Computed values

Calculations on cubic Mg₂HgPb intermetallic [Fm3̄m, no. 225] with LDA yield a bulk modulus of 54 GPa. With PBEsol, we obtain for trigonal hafnium niobium titanium nitride (HfNbTiN₃) [P312, no. 149] a bulk modulus of 285 GPa.